Calculations on V8Ir in I4/mmm with HSEsol yield a density of states within about 0.2 eV of the Fermi level of 0.798 states/eV per atom.
With DFT (LDA), we obtain for Ti3Se5Te in P3m1 a density of states within about 0.2 eV of the Fermi level of 0.385 states/eV per atom.
Calculations on LaSc2Cu in P4mm (cell parameters taken from LaY2Cu) with r²SCAN+SOC yield a density of states within about 0.2 eV of the Fermi level of 1.708 states/eV per atom and a mean Fermi velocity of 1.683 10⁵ m/s.
Calculations on NbZrCN in R3m (cell parameters taken from VZrCN) with rSCAN yield a density of states within about 0.2 eV of the Fermi level of 0.291 states/eV per atom and a mean Fermi velocity of 7.555 10⁵ m/s.